InSr<sub>2</sub>NaCl<sub>6</sub> in R3 / r²SCAN+rVV10 / field gradient Vzz (Na): 0.132 ×10²¹ V/m² / field gradient's asymmetry (Na): 0.00 / quadrupole coupling size (Na): 0.333 MHz / highest NQR line (Na): 0.166 MHz / field gradient Vzz (In): 2.69 ×10²¹ V/m² / field gradient's asymmetry (In): 0.00
Gd(NO3)3·6H2O in P-1 / r²SCAN+rVV10 / field gradient Vzz (Gd): -8.48 ×10²¹ V/m² / field gradient's asymmetry (Gd): 0.81 / quadrupole coupling size (Gd): 260 MHz / highest NQR line (Gd): 144 MHz
Zn<sub>2</sub>Ca<sub>3</sub>P<sub>4</sub> in C2/m / r2SCAN / field gradient Vzz (Zn): 2.47 ×10²¹ V/m² / field gradient's asymmetry (Zn): 0.46 / quadrupole coupling size (Zn): 7.28 MHz / highest NQR line (Zn): 2.10 MHz
Ag2CdPdF6 in C2/m / r2SCAN / field gradient Vzz (Ag): -7.91 ×10²¹ V/m² / field gradient's asymmetry (Ag): 0.14 / field gradient Vzz (Cd): -10.9 ×10²¹ V/m² / field gradient's asymmetry (Cd): 0.71
Mg<sub>23</sub>Ce<sub>6</sub>As in Fm-3m / r2SCAN / field gradient Vzz (As): 0.00 ×10²¹ V/m²
MgAu2In2 in Pmmn / r2SCAN / field gradient Vzz (Mg): -0.63 ×10²¹ V/m² / field gradient's asymmetry (Mg): 0.87 / quadrupole coupling size (Mg): 3.04 MHz / highest NQR line (Mg): 0.822 MHz
Ga<sub>2</sub>CuRh<sub>4</sub>Cr in P4/mmm / r2SCAN / field gradient Vzz (Cr): 0.15 ×10²¹ V/m² / field gradient's asymmetry (Cr): 0.59 / quadrupole coupling size (Cr): 0.539 MHz / highest NQR line (Cr): 0.284 MHz / field gradient Vzz (Rh): 3.43 ×10²¹ V/m² / field gradient's asymmetry (Rh): 0.96
In<sub>2</sub>Ag<sub>3</sub>Ca in Cmcm / r2SCAN / field gradient Vzz (Ca): 1.15 ×10²¹ V/m² / field gradient's asymmetry (Ca): 0.19 / quadrupole coupling size (Ca): 1.13 MHz / highest NQR line (Ca): 0.242 MHz / field gradient Vzz (In): -7.12 ×10²¹ V/m² / field gradient's asymmetry (In): 0.94
Ti<sub>3</sub>P<sub>2</sub>S<sub>8</sub> in P-3m1 / r²SCAN+rVV10 / field gradient Vzz (Ti): -2.49 ×10²¹ V/m² / field gradient's asymmetry (Ti): 0.85 / quadrupole coupling size (Ti): 14.9 MHz / highest NQR line (Ti): 2.94 MHz / field gradient Vzz (P): -6.92 ×10²¹ V/m² / field gradient's asymmetry (P): 0.00
Pd<sub>2</sub>CaSi<sub>2</sub> in I4/mmm / r2SCAN / field gradient Vzz (Ca): -0.34 ×10²¹ V/m² / field gradient's asymmetry (Ca): 0.00 / quadrupole coupling size (Ca): 0.334 MHz / highest NQR line (Ca): 0.072 MHz / field gradient Vzz (Si): 0.64 ×10²¹ V/m² / field gradient's asymmetry (Si): 0.00
GaRb<sub>3</sub>O<sub>3</sub> in C2/m / r2SCAN / field gradient Vzz (Ga): 8.88 ×10²¹ V/m² / field gradient's asymmetry (Ga): 0.28 / quadrupole coupling size (Ga): 36.7 MHz / highest NQR line (Ga): 18.6 MHz
CuFeV in Cmcm / r2SCAN / field gradient Vzz (Cu): 0.16 ×10²¹ V/m² / field gradient's asymmetry (Cu): 0.95 / quadrupole coupling size (Cu): 0.871 MHz / highest NQR line (Cu): 0.497 MHz